Relaxed structures from a DFT study of Co at the coincidence interface of Rh(111) with Ti(0001)

They can include metastable forms and reference structures, such as a clean host or a free molecule. Learned potentials proposed many of the starting structures, and made any amorphous part.

A slab (CoRh95Ti52, net moment 20.7 μB), relaxed in r2SCAN with the first 29 atoms held:
148
Lattice="10.749 0 0 -5.3745 9.3089 0 0 0 32.92" pbc="T T F"
Ti 9.1 0.612 13.345
Ti -0.865 3.447 13.334
Ti 2.001 4.011 13.334
Ti 4.849 4.749 13.345
Ti 0.08 6.211 13.334
Ti 5.78 7.66 13.281
Ti -1.983 8.309 13.345
Ti 1.156 1.181 13.366
Ti 4.026 1.808 13.354
Ti 6.964 2.796 13.354
Ti -2.893 5.595 13.366
Ti 2.954 6.894 13.366
Ti 0.976 9.066 13.354
Rh -0.889 2.148 15.394
Rh 1.826 2.3 15.398
Rh -2.259 4.455 15.398
Rh 0.405 4.557 15.369
Rh 3.139 4.639 15.394
Rh 5.879 4.569 15.435
Rh -3.647 6.913 15.39
Rh -1.033 6.882 15.394
Rh 1.649 6.914 15.398
Rh 4.472 6.888 15.39
Rh 3.054 9.119 15.435
Rh -4.983 9.178 15.39
Rh -2.342 9.291 15.435
Rh 7.153 2.127 15.521
Rh 4.511 2.305 15.521
Rh 0.302 9.237 15.521
Ti -0.012 0.021 6.502
Ti 2.894 0.731 6.497
Ti 5.785 1.451 6.527
Ti 8.666 2.177 6.523
Ti 0.817 2.885 6.525
Ti 3.715 3.582 6.523
Ti 6.608 4.314 6.497
Ti -1.239 5.037 6.524
Ti 1.654 5.74 6.523
Ti 4.548 6.454 6.503
Ti -3.304 7.187 6.502
Ti -0.4 7.901 6.524
Ti 2.479 8.616 6.498
Ti 9.091 0.502 8.676
Ti 1.248 1.199 8.671
Ti 4.123 1.904 8.696
Ti 7.007 2.662 8.695
Ti -0.837 3.358 8.694
Ti 2.068 4.074 8.694
Ti 4.953 4.788 8.676
Ti -2.915 5.506 8.671
Ti -0.002 6.23 8.694
Ti 2.895 6.957 8.671
Ti 5.784 7.657 8.666
Ti -2.065 8.371 8.676
Ti 0.847 9.096 8.695
Ti 4.543 6.436 11.05
Ti -3.29 7.197 11.05
Ti 10.717 0.034 11.05
Ti 2.835 0.718 11.064
Ti 5.781 1.453 11.115
Ti 8.64 2.176 11.088
Ti 0.8 2.864 11.09
Ti 3.726 3.566 11.088
Ti 6.618 4.371 11.064
Ti -1.255 5.062 11.09
Ti 1.677 5.742 11.091
Ti -0.395 7.925 11.088
Ti 2.516 8.578 11.064
Rh 8.5 1.428 17.712
Rh 0.43 1.465 17.683
Rh 3.104 1.491 17.709
Rh -0.92 3.765 17.694
Rh 1.756 3.803 17.693
Rh 4.445 3.821 17.713
Rh 7.152 3.754 17.709
Rh -2.282 6.083 17.683
Rh 0.385 6.102 17.693
Rh 3.073 6.123 17.683
Rh 5.794 6.108 17.683
Rh -3.629 8.447 17.682
Rh -0.974 8.422 17.712
Rh 1.714 8.426 17.709
Rh 4.431 8.426 17.682
Rh 5.782 1.454 17.751
Rh 1.758 0.681 19.881
Rh 4.434 0.681 19.901
Rh 7.124 0.673 19.9
Rh 9.825 0.669 19.88
Rh 0.417 3.004 19.879
Rh 3.099 3.023 19.883
Rh 5.786 3.006 19.901
Rh 8.482 2.992 19.883
Rh -0.943 5.324 19.879
Rh 1.747 5.342 19.879
Rh 4.439 5.348 19.88
Rh 7.124 5.324 19.881
Rh -2.294 7.654 19.88
Rh 0.39 7.655 19.883
Rh 3.088 7.664 19.88
Rh 5.782 7.66 19.877
Rh -0.934 2.23 22.081
Rh 1.754 2.23 22.082
Rh 4.446 2.227 22.096
Rh 7.121 2.225 22.096
Rh -2.279 4.554 22.082
Rh 0.408 4.556 22.079
Rh 3.094 4.558 22.081
Rh 5.782 4.555 22.085
Rh -3.623 6.883 22.084
Rh -0.936 6.882 22.081
Rh 1.75 6.885 22.082
Rh 4.439 6.885 22.084
Rh -4.966 9.211 22.084
Rh -2.278 9.212 22.085
Rh 0.407 9.218 22.095
Rh 3.094 9.212 22.085
Rh 0.408 1.452 24.26
Rh 3.114 1.454 24.261
Co 5.782 1.454 24.287
Rh 8.449 1.455 24.26
Rh -0.939 3.779 24.257
Rh 1.753 3.78 24.257
Rh 4.447 3.765 24.26
Rh 7.115 3.764 24.261
Rh -2.283 6.108 24.26
Rh 0.405 6.111 24.257
Rh 3.094 6.111 24.26
Rh 5.78 6.105 24.267
Rh -3.621 8.437 24.267
Rh 4.434 8.438 24.267
Rh -0.928 8.451 24.26
Rh 1.739 8.453 24.262
Rh 1.757 0.678 26.414
Rh 4.459 0.687 26.384
Rh 7.11 0.689 26.385
Rh 9.816 0.68 26.413
Rh 0.411 3.004 26.409
Rh 3.098 3.005 26.412
Rh 5.783 2.984 26.384
Rh 8.471 3.005 26.411
Rh -0.935 5.331 26.409
Rh 1.753 5.333 26.409
Rh 4.438 5.332 26.413
Rh 7.126 5.329 26.415
Rh -2.276 7.658 26.413
Rh 0.409 7.66 26.411
Rh 3.095 7.663 26.414
Rh 5.784 7.66 26.416

A slab (CoRh95Ti52, net moment 20.3 μB), relaxed in r2SCAN with the first 29 atoms held:
148
Lattice="10.749 0 0 -5.3745 9.3089 0 0 0 32.92" pbc="T T F"
Ti 9.1 0.612 13.345
Ti -0.865 3.447 13.334
Ti 2.001 4.011 13.334
Ti 4.849 4.749 13.345
Ti 0.08 6.211 13.334
Ti 5.78 7.66 13.281
Ti -1.983 8.309 13.345
Ti 1.156 1.181 13.366
Ti 4.026 1.808 13.354
Ti 6.964 2.796 13.354
Ti -2.893 5.595 13.366
Ti 2.954 6.894 13.366
Ti 0.976 9.066 13.354
Rh -0.889 2.148 15.394
Rh 1.826 2.3 15.398
Rh -2.259 4.455 15.398
Rh 0.405 4.557 15.369
Rh 3.139 4.639 15.394
Rh 5.879 4.569 15.435
Rh -3.647 6.913 15.39
Rh -1.033 6.882 15.394
Rh 1.649 6.914 15.398
Rh 4.472 6.888 15.39
Rh 3.054 9.119 15.435
Rh -4.983 9.178 15.39
Rh -2.342 9.291 15.435
Rh 7.153 2.127 15.521
Rh 4.511 2.305 15.521
Rh 0.302 9.237 15.521
Ti 10.724 0.025 6.507
Ti 2.882 0.736 6.502
Ti 5.773 1.455 6.532
Ti 8.653 2.182 6.528
Ti 0.805 2.889 6.529
Ti 3.703 3.586 6.528
Ti 6.596 4.318 6.503
Ti -1.251 5.041 6.529
Ti 1.641 5.744 6.529
Ti 4.535 6.458 6.507
Ti -3.317 7.191 6.507
Ti -0.413 7.906 6.529
Ti 2.466 8.62 6.503
Ti 9.079 0.506 8.679
Ti 1.237 1.202 8.674
Ti 4.113 1.908 8.699
Ti 6.996 2.666 8.699
Ti -0.848 3.362 8.697
Ti 2.057 4.077 8.697
Ti 4.942 4.793 8.679
Ti -2.925 5.509 8.674
Ti -0.013 6.234 8.697
Ti 2.885 6.96 8.674
Ti 5.773 7.661 8.669
Ti -2.076 8.375 8.679
Ti 0.836 9.099 8.699
Ti 10.713 0.035 11.052
Ti 2.831 0.719 11.066
Ti 5.777 1.454 11.116
Ti 8.636 2.177 11.09
Ti 0.796 2.865 11.092
Ti 3.723 3.568 11.089
Ti 6.614 4.373 11.066
Ti -1.259 5.063 11.092
Ti 1.673 5.744 11.092
Ti 4.539 6.438 11.052
Ti -3.294 7.199 11.052
Ti -0.399 7.926 11.089
Ti 2.512 8.579 11.066
Rh 8.5 1.43 17.714
Rh 0.43 1.468 17.681
Rh 3.104 1.492 17.71
Rh -0.917 3.767 17.689
Rh 1.753 3.805 17.689
Rh 4.444 3.821 17.714
Rh 7.153 3.753 17.711
Rh -2.28 6.082 17.682
Rh 0.385 6.098 17.689
Rh 3.071 6.122 17.681
Rh 5.794 6.108 17.683
Rh -3.629 8.447 17.682
Rh -0.973 8.421 17.714
Rh 1.714 8.425 17.711
Rh 4.431 8.426 17.682
Rh 5.782 1.454 17.757
Rh 1.756 0.681 19.88
Rh 4.431 0.68 19.902
Rh 7.127 0.671 19.902
Rh 9.827 0.669 19.878
Rh 0.417 3.004 19.878
Rh 3.1 3.022 19.887
Rh 5.786 3.01 19.902
Rh 8.481 2.992 19.887
Rh -0.942 5.325 19.878
Rh 1.747 5.342 19.878
Rh 4.438 5.35 19.878
Rh 7.125 5.327 19.88
Rh -2.296 7.652 19.878
Rh 0.39 7.656 19.887
Rh 3.09 7.663 19.879
Rh 5.782 7.66 19.881
Rh -0.932 2.228 22.082
Rh 1.752 2.229 22.082
Rh 4.437 2.232 22.093
Rh 7.129 2.23 22.093
Rh -2.28 4.556 22.082
Rh 0.408 4.557 22.079
Rh 3.095 4.561 22.082
Rh 5.782 4.556 22.074
Rh -3.625 6.884 22.084
Rh -0.938 6.882 22.082
Rh 1.752 6.885 22.082
Rh 4.44 6.886 22.084
Rh -4.966 9.21 22.084
Rh -2.279 9.211 22.074
Rh 0.406 9.208 22.093
Rh 3.095 9.212 22.074
Rh 0.408 1.449 24.264
Rh 3.091 1.447 24.265
Rh 8.472 1.447 24.262
Rh 5.781 1.454 24.274
Rh -0.941 3.779 24.263
Rh 1.754 3.78 24.263
Rh 4.441 3.789 24.263
Rh 7.119 3.787 24.264
Rh -2.286 6.11 24.264
Rh 0.405 6.113 24.264
Rh 3.098 6.113 24.264
Rh 5.781 6.123 24.284
Rh -3.635 8.429 24.283
Rh -0.946 8.437 24.263
Rh 1.757 8.437 24.265
Rh 4.45 8.43 24.284
Rh 1.746 0.671 26.419
Rh 4.433 0.672 26.42
Rh 7.137 0.675 26.419
Rh 9.825 0.676 26.418
Rh 0.411 3.003 26.416
Rh 3.096 3.006 26.421
Rh 5.783 3.015 26.42
Rh 8.472 3.006 26.42
Rh -0.936 5.332 26.416
Rh 1.755 5.335 26.416
Rh 4.439 5.343 26.419
Rh 7.126 5.341 26.419
Rh -2.286 7.653 26.418
Rh 0.41 7.659 26.42
Rh 3.107 7.657 26.42
Co 5.784 7.66 26.361

A slab (CoRh96Ti52, net moment 12.6 μB), relaxed in r2SCAN with the first 29 atoms held:
149
Lattice="10.749 0 0 -5.3745 9.3089 0 0 0 32.92" pbc="T T F"
Ti 9.1 0.612 13.345
Ti -0.865 3.447 13.334
Ti 2.001 4.011 13.334
Ti 4.849 4.749 13.345
Ti 0.08 6.211 13.334
Ti 5.78 7.66 13.281
Ti -1.983 8.309 13.345
Ti 1.156 1.181 13.366
Ti 4.026 1.808 13.354
Ti 6.964 2.796 13.354
Ti -2.893 5.595 13.366
Ti 2.954 6.894 13.366
Ti 0.976 9.066 13.354
Rh -0.889 2.148 15.394
Rh 1.826 2.3 15.398
Rh -2.259 4.455 15.398
Rh 0.405 4.557 15.369
Rh 3.139 4.639 15.394
Rh 5.879 4.569 15.435
Rh -3.647 6.913 15.39
Rh -1.033 6.882 15.394
Rh 1.649 6.914 15.398
Rh 4.472 6.888 15.39
Rh 3.054 9.119 15.435
Rh -4.983 9.178 15.39
Rh -2.342 9.291 15.435
Rh 7.153 2.127 15.521
Rh 4.511 2.305 15.521
Rh 0.302 9.237 15.521
Co 4.976 2.745 4.98
Ti 3.029 0.877 6.406
Ti 6.522 4.226 6.445
Ti 0.014 0.036 6.508
Ti 8.618 2.181 6.487
Ti 0.792 2.886 6.511
Ti -1.266 5.016 6.515
Ti 1.616 5.754 6.535
Ti 4.567 6.403 6.48
Ti -3.34 7.221 6.508
Ti -0.409 7.888 6.5
Ti 2.524 8.573 6.524
Ti 5.79 1.434 6.66
Ti 3.704 3.592 6.67
Ti 1.312 1.196 8.633
Ti -2.93 5.51 8.636
Ti -2.075 8.425 8.626
Ti 9.076 0.544 8.663
Ti -0.849 3.328 8.677
Ti 1.982 4.092 8.735
Ti 5.005 4.817 8.742
Ti -0.047 6.235 8.687
Ti 2.924 6.896 8.669
Ti 5.732 7.665 8.667
Ti 0.866 9.007 8.729
Ti 4.112 1.874 8.832
Ti 7.047 2.697 8.753
Ti 10.714 0.047 11.046
Ti -3.284 7.192 11.037
Ti 2.811 0.695 11.061
Ti 5.806 1.447 11.11
Ti 8.65 2.17 11.095
Ti 0.802 2.854 11.088
Ti 3.715 3.589 11.078
Ti 6.627 4.376 11.061
Ti -1.261 5.051 11.084
Ti 1.661 5.756 11.091
Ti 4.542 6.444 11.061
Ti -0.418 7.932 11.082
Ti 2.529 8.569 11.062
Rh 8.499 1.429 17.715
Rh 0.43 1.467 17.683
Rh 3.104 1.492 17.711
Rh 5.782 1.454 17.749
Rh -0.917 3.767 17.689
Rh 1.753 3.805 17.689
Rh 4.444 3.82 17.715
Rh 7.153 3.753 17.712
Rh -2.28 6.082 17.683
Rh 0.385 6.099 17.689
Rh 3.072 6.122 17.683
Rh 5.794 6.108 17.684
Rh -3.629 8.447 17.683
Rh -0.973 8.422 17.715
Rh 1.714 8.425 17.711
Rh 4.431 8.426 17.683
Rh 1.757 0.681 19.882
Rh 4.431 0.68 19.898
Rh 7.127 0.671 19.898
Rh 9.826 0.669 19.881
Rh 0.417 3.004 19.879
Rh 3.101 3.022 19.887
Rh 5.787 3.01 19.898
Rh 8.481 2.991 19.888
Rh -0.943 5.325 19.879
Rh 1.747 5.341 19.879
Rh 4.439 5.349 19.88
Rh 7.125 5.326 19.882
Rh -2.295 7.653 19.881
Rh 0.39 7.657 19.887
Rh 3.089 7.663 19.881
Rh 5.782 7.66 19.878
Rh -0.931 2.23 22.083
Rh 1.752 2.23 22.083
Rh 4.438 2.232 22.089
Rh 7.129 2.23 22.089
Rh -2.279 4.556 22.083
Rh 0.408 4.557 22.078
Rh 3.093 4.56 22.083
Rh 5.782 4.562 22.087
Rh -3.624 6.884 22.085
Rh -0.937 6.88 22.082
Rh 1.751 6.884 22.083
Rh 4.44 6.885 22.085
Rh -4.966 9.21 22.085
Rh -2.283 9.208 22.087
Rh 0.407 9.209 22.088
Rh 3.1 9.209 22.086
Rh 0.408 1.453 24.266
Rh 3.093 1.454 24.265
Rh 5.781 1.454 24.264
Rh 8.47 1.453 24.264
Rh -0.937 3.78 24.264
Rh 1.75 3.782 24.264
Rh 4.437 3.783 24.264
Rh 7.124 3.782 24.265
Rh -2.283 6.108 24.266
Rh 0.405 6.109 24.264
Rh 3.094 6.11 24.266
Rh 5.78 6.11 24.269
Rh -3.625 8.435 24.269
Rh -0.939 8.435 24.264
Rh 1.751 8.435 24.265
Rh 4.438 8.435 24.269
Rh 1.756 0.678 26.421
Rh 4.442 0.677 26.419
Rh 7.129 0.679 26.419
Rh 9.817 0.68 26.421
Rh 0.412 3.006 26.418
Rh 3.098 3.006 26.419
Rh 5.784 3.005 26.419
Rh 8.472 3.005 26.419
Rh -0.933 5.331 26.418
Rh 1.753 5.333 26.418
Rh 4.439 5.333 26.421
Rh 7.127 5.331 26.421
Rh -2.276 7.657 26.421
Rh 0.41 7.659 26.419
Rh 3.097 7.662 26.422
Rh 5.785 7.66 26.423

A slab (CoRh96Ti52, net moment 13.5 μB), relaxed in r2SCAN with the first 29 atoms held:
149
Lattice="10.749 0 0 -5.3745 9.3089 0 0 0 32.92" pbc="T T F"
Ti 9.1 0.612 13.345
Ti -0.865 3.447 13.334
Ti 2.001 4.011 13.334
Ti 4.849 4.749 13.345
Ti 0.08 6.211 13.334
Ti 5.78 7.66 13.281
Ti -1.983 8.309 13.345
Ti 1.156 1.181 13.366
Ti 4.026 1.808 13.354
Ti 6.964 2.796 13.354
Ti -2.893 5.595 13.366
Ti 2.954 6.894 13.366
Ti 0.976 9.066 13.354
Rh -0.889 2.148 15.394
Rh 1.826 2.3 15.398
Rh -2.259 4.455 15.398
Rh 0.405 4.557 15.369
Rh 3.139 4.639 15.394
Rh 5.879 4.569 15.435
Rh -3.647 6.913 15.39
Rh -1.033 6.882 15.394
Rh 1.649 6.914 15.398
Rh 4.472 6.888 15.39
Rh 3.054 9.119 15.435
Rh -4.983 9.178 15.39
Rh -2.342 9.291 15.435
Rh 7.153 2.127 15.521
Rh 4.511 2.305 15.521
Rh 0.302 9.237 15.521
Co 0.777 7.007 5.011
Ti -1.105 5.176 6.443
Ti 2.374 8.511 6.422
Ti 2.878 0.764 6.497
Ti 5.797 1.401 6.517
Ti 8.621 2.205 6.541
Ti 0.782 2.883 6.487
Ti 6.623 4.343 6.535
Ti 4.492 6.457 6.483
Ti -3.312 7.195 6.466
Ti 5.351 9.288 6.497
Ti 3.754 3.551 6.551
Ti 1.637 5.755 6.677
Ti -0.397 7.891 6.71
Ti 9.075 0.491 8.625
Ti 1.204 1.218 8.646
Ti -0.85 3.415 8.65
Ti -2.84 5.528 8.638
Ti 4.157 1.848 8.701
Ti 6.953 2.675 8.711
Ti 2.085 3.98 8.722
Ti 4.914 4.831 8.681
Ti 2.932 7.015 8.729
Ti 5.792 7.609 8.652
Ti -2.169 8.404 8.715
Ti 0.919 9.14 8.765
Ti -0.024 6.186 8.866
Ti 10.713 0.027 11.037
Ti -3.279 7.19 11.048
Ti 2.811 0.734 11.06
Ti 5.778 1.464 11.125
Ti 8.645 2.164 11.073
Ti 0.779 2.875 11.083
Ti 3.738 3.555 11.088
Ti 6.62 4.392 11.06
Ti -1.288 5.027 11.094
Ti 1.718 5.73 11.08
Ti 4.552 6.436 11.062
Ti -0.41 7.966 11.069
Ti 2.527 8.584 11.062
Rh 8.5 1.429 17.714
Rh 0.43 1.467 17.683
Rh 3.104 1.492 17.711
Rh 5.782 1.454 17.75
Rh -0.917 3.766 17.689
Rh 1.753 3.805 17.689
Rh 4.444 3.82 17.715
Rh 7.153 3.754 17.711
Rh -2.28 6.082 17.683
Rh 0.385 6.098 17.689
Rh 3.071 6.122 17.682
Rh 5.794 6.108 17.684
Rh -3.629 8.447 17.683
Rh -0.973 8.421 17.715
Rh 1.714 8.425 17.712
Rh 4.431 8.425 17.683
Rh 1.757 0.681 19.882
Rh 4.431 0.68 19.898
Rh 7.127 0.671 19.898
Rh 9.826 0.669 19.88
Rh 0.417 3.004 19.879
Rh 3.101 3.021 19.887
Rh 5.787 3.009 19.898
Rh 8.48 2.991 19.888
Rh -0.942 5.325 19.879
Rh 1.748 5.341 19.879
Rh 4.439 5.348 19.88
Rh 7.125 5.326 19.882
Rh -2.295 7.653 19.881
Rh 0.39 7.657 19.887
Rh 3.089 7.663 19.881
Rh 5.782 7.66 19.878
Rh -0.931 2.23 22.082
Rh 1.752 2.23 22.083
Rh 4.438 2.232 22.089
Rh 7.129 2.229 22.088
Rh -2.279 4.556 22.083
Rh 0.408 4.557 22.078
Rh 3.093 4.56 22.083
Rh 5.782 4.562 22.086
Rh -3.624 6.884 22.085
Rh -0.937 6.88 22.082
Rh 1.751 6.883 22.082
Rh 4.439 6.885 22.084
Rh -4.966 9.21 22.085
Rh -2.283 9.208 22.086
Rh 0.407 9.208 22.088
Rh 3.1 9.209 22.086
Rh 0.408 1.453 24.266
Rh 3.093 1.454 24.265
Rh 5.781 1.454 24.264
Rh 8.47 1.453 24.264
Rh -0.937 3.78 24.264
Rh 1.75 3.782 24.264
Rh 4.437 3.783 24.264
Rh 7.124 3.782 24.265
Rh -2.283 6.108 24.266
Rh 0.405 6.109 24.264
Rh 3.094 6.11 24.266
Rh 5.78 6.11 24.269
Rh -3.625 8.435 24.269
Rh -0.939 8.434 24.264
Rh 1.751 8.435 24.265
Rh 4.438 8.435 24.269
Rh 1.756 0.677 26.421
Rh 4.442 0.677 26.419
Rh 7.128 0.679 26.419
Rh 9.817 0.68 26.421
Rh 0.412 3.006 26.418
Rh 3.098 3.005 26.419
Rh 5.784 3.005 26.419
Rh 8.472 3.005 26.418
Rh -0.933 5.331 26.418
Rh 1.753 5.333 26.418
Rh 4.439 5.333 26.421
Rh 7.127 5.331 26.421
Rh -2.276 7.657 26.421
Rh 0.41 7.659 26.419
Rh 3.097 7.662 26.422
Rh 5.785 7.66 26.423

A slab (CoRh96Ti52, net moment 15.6 μB), relaxed in r2SCAN with the first 29 atoms held:
149
Lattice="10.749 0 0 -5.3745 9.3089 0 0 0 32.92" pbc="T T F"
Ti 9.1 0.612 13.345
Ti -0.865 3.447 13.334
Ti 2.001 4.011 13.334
Ti 4.849 4.749 13.345
Ti 0.08 6.211 13.334
Ti 5.78 7.66 13.281
Ti -1.983 8.309 13.345
Ti 1.156 1.181 13.366
Ti 4.026 1.808 13.354
Ti 6.964 2.796 13.354
Ti -2.893 5.595 13.366
Ti 2.954 6.894 13.366
Ti 0.976 9.066 13.354
Rh -0.889 2.148 15.394
Rh 1.826 2.3 15.398
Rh -2.259 4.455 15.398
Rh 0.405 4.557 15.369
Rh 3.139 4.639 15.394
Rh 5.879 4.569 15.435
Rh -3.647 6.913 15.39
Rh -1.033 6.882 15.394
Rh 1.649 6.914 15.398
Rh 4.472 6.888 15.39
Rh 3.054 9.119 15.435
Rh -4.983 9.178 15.39
Rh -2.342 9.291 15.435
Rh 7.153 2.127 15.521
Rh 4.511 2.305 15.521
Rh 0.302 9.237 15.521
Ti 9.069 2.526 5.427
Ti 2.811 0.697 6.505
Ti 5.736 1.435 6.499
Ti 0.922 2.95 6.518
Ti -1.173 5.116 6.503
Ti 1.722 5.767 6.488
Ti 4.589 6.528 6.485
Ti -3.337 7.17 6.482
Ti -0.418 7.902 6.53
Ti 2.458 8.62 6.472
Ti -0.132 0.292 6.606
Ti 3.767 3.602 6.558
Ti 6.888 4.189 6.591
Co 7.985 1.546 7.063
Ti -1.01 3.218 8.435
Ti 5.006 4.861 8.641
Ti 5.819 7.718 8.647
Ti 1.25 1.252 8.733
Ti 4.084 1.887 8.686
Ti 2.05 4.128 8.708
Ti -2.865 5.555 8.709
Ti 0.064 6.199 8.691
Ti 2.912 6.942 8.664
Ti -2.062 8.36 8.671
Ti 0.852 9.104 8.69
Ti 9.071 0.445 8.871
Ti 6.905 2.67 8.878
Ti 4.547 6.458 11.04
Ti 0.001 0.009 11.071
Ti 2.843 0.727 11.068
Ti 5.756 1.414 11.126
Ti 8.671 2.22 11.056
Ti 0.758 2.885 11.062
Ti 3.746 3.567 11.067
Ti 6.595 4.412 11.079
Ti -1.236 5.024 11.063
Ti 1.695 5.753 11.103
Ti -3.292 7.207 11.052
Ti -0.408 7.907 11.079
Ti 2.48 8.552 11.081
Rh 8.5 1.429 17.715
Rh 0.43 1.467 17.683
Rh 3.104 1.491 17.711
Rh 5.782 1.454 17.749
Rh -0.917 3.767 17.689
Rh 1.753 3.805 17.688
Rh 4.445 3.82 17.714
Rh 7.154 3.754 17.712
Rh -2.28 6.082 17.683
Rh 0.385 6.098 17.689
Rh 3.072 6.122 17.683
Rh 5.794 6.108 17.683
Rh -3.629 8.447 17.683
Rh -0.973 8.421 17.715
Rh 1.713 8.425 17.711
Rh 4.431 8.426 17.684
Rh 1.757 0.681 19.882
Rh 4.431 0.679 19.899
Rh 7.127 0.671 19.898
Rh 9.827 0.669 19.881
Rh 0.417 3.003 19.879
Rh 3.101 3.021 19.887
Rh 5.787 3.009 19.898
Rh 8.48 2.991 19.887
Rh -0.942 5.325 19.879
Rh 1.747 5.341 19.879
Rh 4.439 5.348 19.88
Rh 7.125 5.326 19.882
Rh -2.295 7.653 19.881
Rh 0.39 7.657 19.888
Rh 3.089 7.663 19.881
Rh 5.782 7.66 19.878
Rh -0.931 2.23 22.082
Rh 1.752 2.23 22.083
Rh 4.438 2.232 22.089
Rh 7.129 2.229 22.088
Rh -2.279 4.556 22.083
Rh 0.408 4.557 22.078
Rh 3.093 4.56 22.083
Rh 5.782 4.562 22.086
Rh -3.624 6.884 22.085
Rh -0.937 6.88 22.082
Rh 1.751 6.883 22.083
Rh 4.439 6.885 22.085
Rh -4.966 9.21 22.085
Rh -2.283 9.208 22.087
Rh 0.406 9.209 22.088
Rh 3.1 9.209 22.086
Rh 0.408 1.453 24.266
Rh 3.093 1.454 24.265
Rh 5.781 1.454 24.264
Rh 8.47 1.453 24.264
Rh -0.937 3.78 24.264
Rh 1.75 3.782 24.264
Rh 4.437 3.783 24.264
Rh 7.124 3.782 24.265
Rh -2.283 6.108 24.266
Rh 0.405 6.109 24.264
Rh 3.093 6.11 24.266
Rh 5.78 6.11 24.269
Rh -3.625 8.435 24.269
Rh -0.939 8.434 24.264
Rh 1.75 8.435 24.265
Rh 4.438 8.435 24.269
Rh 1.756 0.677 26.421
Rh 4.442 0.677 26.419
Rh 7.128 0.679 26.419
Rh 9.817 0.68 26.421
Rh 0.412 3.006 26.418
Rh 3.098 3.006 26.419
Rh 5.784 3.005 26.419
Rh 8.472 3.005 26.419
Rh -0.933 5.331 26.418
Rh 1.753 5.333 26.418
Rh 4.439 5.333 26.421
Rh 7.127 5.331 26.421
Rh -2.276 7.657 26.421
Rh 0.41 7.659 26.419
Rh 3.097 7.662 26.422
Rh 5.785 7.66 26.423
